Simulation summary

Task: estimate the rev-vdW-DF2 result for Zn3GeO4 (Cm) (remark: doubtful: it relaxed to a cell whose proportions differ from the given one's by over 8%).
Answer: formation enthalpy -1.4 eV per atom

Task: estimate the TPSS result for HfMoTi2O8 (Cmmm) (remark: doubtful: it includes the strain energy of another functional's geometry).
Answer: formation enthalpy -2.8 eV per atom